First-principles data

Sc3RhIr2Ge3 (space group Amm2)
functional: SevenNet-l3i5 (machine-learned potential)
minimum optical phonon frequency ω_min at the Γ point (imaginary modes negative): 12.46 cm^-1